DFT results

* NaGaGeTe3 (Cmcm, no. 63): r²SCAN+rVV10 σ_abs/V for a small spherical nanoparticle in water at λ = 400–700 nm 6.2 μm²/μm³, σ_abs/V for a small spherical nanoparticle in water at λ = 700–1350 nm 0.87 μm²/μm³
* ZrTiAuIn (P4mm): r2SCAN meta-GGA σ_abs/V for a small spherical nanoparticle in water at λ = 400–700 nm 17 μm²/μm³, σ_abs/V for a small spherical nanoparticle in water at λ = 700–1350 nm 6.4 μm²/μm³
* YHf2Ga9 (P4/mmm, no. 123): r2SCAN meta-GGA σ_abs/V for a small spherical nanoparticle in water at λ = 400–700 nm 12 μm²/μm³, σ_abs/V for a small spherical nanoparticle in water at λ = 700–1350 nm 3.8 μm²/μm³
* Ti2CuB2 (Cmmm, no. 65): r2SCAN meta-GGA σ_abs/V for a small spherical nanoparticle in water at λ = 400–700 nm 14 μm²/μm³, σ_abs/V for a small spherical nanoparticle in water at λ = 700–1350 nm 6.3 μm²/μm³